Simulation summary

crystal, system, theory, remark, "surface energy (mean of both faces, relative to the crystal and free NH3 at 0 K) [J/m²]", energy relative to the bulk monoclinic (P21/c) phase and free NH3 at 0 K [meV per cation], "energy change from the bare film (per NH3 taken up, negative if favorable) [eV]"
a free-standing (-111) film of 5 cation layers cut from monoclinic (P21/c) Hf0.5Zr0.5O2, "Hf and Zr in alternate planes, with 1 NH3 taken up on each face per 44 Å² cell", r²SCAN+rVV10, not checked against measurements, 0.94, 258.7, -1.334